Computed values

| Crystal | Space group | System | Theory | Result |
|---|---|---|---|---|
| AlInB8P6Sb4 | Pm | +2% uniaxial strain along [010] | DFT-HSE06 | computed direct gap E_g,dir 0.913 eV; E_strained − E_unstrained 4.165 meV/atom; longitudinal stress in uniaxial tension (+) or compression (−) 4.126 GPa |
| CO2 (carbon dioxide) | Pnma, #62 | at 1 gigapascals | TPSSh | computed direct gap E_g,dir 8.178 eV |
| KInP2S7 | C2, #5 | at 1 gigapascals | r²SCANh | computed direct gap E_g,dir 3.201 eV |
| C4Se6 | P21/c, #14 | at 1 gigapascals | PBEsol+D3 | computed direct gap E_g,dir 1.107 eV |
| CTe2 (carbon ditelluride) | Ibam, #72 | - | r²SCAN+D3(BJ) | computed direct gap E_g,dir 0.479 eV |
| K2TiPoO6 | Fm-3m | - | DFT-HSE06 | computed direct gap E_g,dir 1.562 eV |
| CdClI | P21/m | - | rev-vdW-DF2 | computed direct gap E_g,dir 2.246 eV |
| CaTiSeO6 | P312, #149 | keeping the CaGeSeO6 lattice | DFT-PBEsol | computed direct gap E_g,dir 2.282 eV |